S substituting for one Ti atom 4.6 Å beneath the Si/Ti-terminated (131) surface of C54 TiSi2, unit cell with a < b < c, S leaves the site during geometry optimization
functional: BEEF-vdW on rescaled rev-vdW-DF2 geometries
remark: the same calculation in rev-vdW-DF2 missed its lab check on pure metals
E_sub (S from H2S(g) − H2(g), Ti to Ti(s)): 3.74 eV